formula	space group	functional	remark	mixing enthalpy with respect to Pnma HfSO₅ and Pnma HfTeO₅ [meV per atom]
Hf₂TeSO₁₀	Pmc2₁	DFT (PBE)	doubtful: the cell and its end members may not have kept one structure	38.92
Hf₄Te₃SO₂₀	Pm	DFT (PBE)	-	8.171